Calculated properties

## Pb2GeMgTe4 (Cmmm)
r2SCAN results
cell volume per atom: 31.2 Å3/atom

## WMnAg2O6 (R3)
PBE0-1/3 results
calculated electronic band gap: 4.01 eV

## InTlF6 (R-3)
LDA results
bulk elastic modulus: 67 GPa

## Al2CoCu2Nb (Pmma), +1% [010] uniaxial strain
HSE06 results
cell volume per atom: 13.1 Å3/atom